Compound & Case & Theory & Remark & Thermochemical threshold energy at 0 K [eV] \\
\hline
gas-phase dissociative electron attachment e⁻ + SnMeBr3 → SnBr3 + CH3⁻ & - & CCSD(T)//ωB97X-D3(BJ) & not checked against measurements & 2.77 \\
the gas-phase dissociative ionization e⁻ + SiH3 → SiH2 + H⁺ + 2 e⁻ & - & ωB97M-V//ωB97X-D3(BJ) & not checked against measurements & 16.27 \\
gas-phase reaction e + SnOBr → SnO + Br⁺ + 2e & - & B2GP-PLYP-D3(BJ)//ωB97X-D3(BJ) & not checked against measurements & 12.81 \\
formation of rearranged CH3OCHF⁻ and neutral F by DEA to CHF2OCH3 in the gas phase & parent molecule: difluoromethyl methyl ether & r²SCAN-D4//ωB97X-D3(BJ) & not checked against measurements & 2.25 \\